Computed values

At the GGA-PBEsol level, HfVSiGe [#25] (ε_biax = +1.2% in the (001) plane) shows a distance from Hf to its farthest first-shell neighbor of 2.997 Å and a strain perpendicular to the (001) plane of -1.486 %.
According to GGA-PBEsol, TiHf2NbO8 [Pmmm] (-1.2% biaxial strain in the (100) plane) has a distance from Hf to its farthest first-shell neighbor of 2.072 Å and a strain perpendicular to the (100) plane of 0.927 %.
According to r²SCAN+D3(BJ), the hafnium titanium sulfide Hf2TiS6 [#12] (ε_biax = -1% in the (001) plane) has a distance from Hf to its farthest first-shell neighbor of 2.536 Å and a strain perpendicular to the (001) plane of 0.443 %.
According to GGA-PBE, the hafnium titanium nitride Hf3Ti5N8 [#47] (-0.8% strain applied along the [100] axis) has a distance from Hf to its farthest first-shell neighbor of 2.227 Å and an average lateral strain of 0.133 %.
At the PBE+D3(BJ) level, the hafnium tantalum selenide HfTaSe4 [#12] (ε_biax = -1% in the (001) plane) shows a distance from Hf to its farthest first-shell neighbor of 2.653 Å and a strain perpendicular to the (001) plane of 0.623 %.
According to GGA-PBEsol, YHf2Zr [Pmm2] (+2.4% uniaxial strain along [001]) has a distance from Hf to its farthest first-shell neighbor of 3.479 Å and an average lateral strain of -0.548 %.
At the GGA-PBEsol level, the hafnium zirconium nitride Hf3ZrN4 [#12] (+2% strain applied along the [001] axis) shows a distance from Hf to its farthest first-shell neighbor of 2.263 Å and an average lateral strain of -0.558 %.
At the GGA-PBEsol level, the hafnium nickel silicide Hf3NiSi4 [#6] (ε_biax = +1.5% in the (010) plane) shows a distance from Hf to its farthest first-shell neighbor of 2.960 Å and a strain perpendicular to the (010) plane of -1.387 %.
According to r²SCAN, m-HfO2 (ε_biax = +2.4% in the (001) plane) has a distance from Hf to its farthest first-shell neighbor of 2.273 Å and a strain perpendicular to the (001) plane of -2.033 %.
According to GGA-PBE, HfTiGe2Si2 [F222] (+1.2% biaxial strain in the (001) plane) has a distance from Hf to its farthest first-shell neighbor of 2.931 Å and a strain perpendicular to the (001) plane of -0.533 %.
According to GGA-PBEsol, the hafnium tin oxide HfSnO4 [#14] (+2% strain applied along the [001] axis) has a distance from Hf to its farthest first-shell neighbor of 2.081 Å and an average lateral strain of -0.712 %.
According to GGA-PBEsol, HfTi3Se5O3 [#25] (under 3 GPa) has a distance from Hf to its farthest first-shell neighbor of 2.009 Å and a volumetric change of -3.283 %.
At the r²SCAN level, Hf3C2N [#12] (ε_biax = +2.25% in the (010) plane) shows a distance from Hf to its farthest first-shell neighbor of 2.363 Å and a strain perpendicular to the (010) plane of -0.967 %.
According to r²SCAN, HfTaC2 [Cm] (-1% biaxial strain in the (001) plane) has a distance from Hf to its farthest first-shell neighbor of 2.302 Å and a strain perpendicular to the (001) plane of 0.485 %.
According to GGA-PBEsol, the hafnium zirconium niobium nitride HfZrNb2N4 [#10] (ε_biax = -1.6% in the (001) plane) has a distance from Hf to its farthest first-shell neighbor of 2.198 Å and a strain perpendicular to the (001) plane of 1.626 %.
At the PBE+D3(BJ) level, HfSnS2Se2 [Pm] (+2% uniaxial strain along [001]) shows a distance from Hf to its farthest first-shell neighbor of 2.766 Å and an average lateral strain of -0.512 %.
At the PBE+D3(BJ) level, HfZr3S2Se6 [#6] (+1.5% strain applied along the [010] axis) shows a distance from Hf to its farthest first-shell neighbor of 2.694 Å and an average lateral strain of -0.266 %.
According to r²SCAN, the hafnium titanium nitride Hf2Ti3N5 [#71] has a distance from Hf to its farthest first-shell neighbor of 2.249 Å.
According to GGA-PBEsol, the hafnium tungsten oxide HfWO5 [#31] (ε_biax = -0.5% in the (010) plane) has a distance from Hf to its farthest first-shell neighbor of 2.089 Å and a strain perpendicular to the (010) plane of 0.257 %.
According to r²SCAN+D3(BJ), the hafnium platinum sulfide HfPtS4 [#10] (ε_biax = -1.5% in the (100) plane) has a distance from Hf to its farthest first-shell neighbor of 2.519 Å and a strain perpendicular to the (100) plane of 1.264 %.
According to GGA-PBE, the hafnium titanium ruthenium nitride Hf2TiRuN4 [#47] (under 2 GPa) has a distance from Hf to its farthest first-shell neighbor of 2.227 Å and a volumetric change of -0.724 %.
According to r²SCAN+D3(BJ), Hf2TiS3Se3 [Cm] (-1.5% biaxial strain in the (001) plane) has a distance from Hf to its farthest first-shell neighbor of 2.637 Å and a strain perpendicular to the (001) plane of 0.699 %.
According to GGA-PBEsol, the hafnium zirconium oxide Hf3ZrO8 [#25] has a distance from Hf to its farthest first-shell neighbor of 2.064 Å.
According to GGA-PBEsol, the hafnium titanium oxide HfTiO4 [#4] (ε_biax = -1.6% in the (001) plane) has a distance from Hf to its farthest first-shell neighbor of 2.223 Å and a strain perpendicular to the (001) plane of 1.391 %.